Computed values

compound & system & method & remark & result \\
\hline
wurtzite AlN alloyed with Gd at 33.3% of the cation sites & film orientation (0001), -2% biaxial strain, Al$_{32}$Gd$_{16}$N$_{48}$ simulation cell, one quasi-random structure & r2SCAN+rVV10 & - & cell volume normalized per cation site 24.92 Å³; c-to-a ratio 1.627; mean u parameter 0.3805; mean in-plane stress (tensile positive) -5.2 GPa \\
dissociation of an isolated HCS molecule into CS and H⁻ upon capture of a free electron & - & CCSD(T)//ωB97X-D3(BJ) & not checked against measurements & thermochemical reaction threshold ΔE(0 K) 1.39 eV \\
breaking of the Si-N bond by OH⁻(aq) in SiN_x modeled as the cluster Si(NH$_{2}$)$_{2}$(OH)-NHSiH$_{3}$ & 1 further explicit water, etchant at 1 mol/L, associative path & PBE0-D3(BJ)/SMD//B3LYP-D4 & this method missed its lab check; with so few waters the separated reactants lie too high, so the etchant seems too reactive & Gibbs free energy of association of the separated reactants into the reactant complex at 25 °C -11.1 kJ mol⁻¹; G$_{rel}$ of the 1st TS (forming Si–O bond, 25 °C, zero at separated reactants) 45.6 kJ mol⁻¹; ΔG(separated reactants → intermediate adduct) at 25 °C 16.1 kJ mol⁻¹; ΔG$_{TS2}$ (Si-N breaking + 2 H transfers, T = 25 °C, relative to the free reactants) 40.1 kJ mol⁻¹; Gibbs free energy change from the separated reactants to the product complex at 25 °C -31.3 kJ mol⁻¹ \\
amorphous SiO$_{2}$ with 4.1×10¹⁴ OH/cm² & reaction O-H* + Ru(dmpd)2 → O-Ru(dmpd)* + Hdmpd (Ru(dmpd)2 = bis(2,4-dimethylpentadienyl)ruthenium) at a full inhibitor layer of bis(dimethylamino)dimethylsilane (bound by SiMe2(NMe2)2 + H* → SiC4H12N* + C2H7N; 2.1 per nm²), less one molecule per cell,, 10 Pa gas pressure, 1.45 nm² cell & transition-state theory on ωB97M-V//r2SCAN+rVV10 & not checked against measurements; one patch of a glass that a learned potential made; the reference layer relaxed to a lower form; the slab has a lower form; with estimated vibrations & Arrhenius activation energy at 250 °C, relative to the adsorbed state 1.31 eV; log10 of the forward rate constant from the adsorbed state (s⁻¹) at 250 °C 1.2; log10 of the reverse rate constant in s⁻¹ at 250 °C 3.4; E$_{a}$,des of the gaseous product at 250 °C (Arrhenius) 1.43 eV; decadic logarithm of the rate constant for release of the gaseous product from the surface in s⁻¹ at 250 °C 5.9; lg of the reactive collision probability at the surface at 250 °C -10.4 \\